Calculations on γ-HAlO2 [Cmc2_1] (+0.8% biaxial strain parallel to (010)) with PBE+D3(BJ) yield a maximum distance from O to its first-shell neighbors of 1.961 angstrom and a strain perpendicular to the (010) plane of -0.523 %.